rhombohedral Al2Cu2Ni (R3m) / EAM (force field) (remark: doubtful: it relaxed to a cell whose proportions differ from the given one's by over 8%; without LO-TO splitting) / highest Γ-point phonon frequency: 276 cm^-1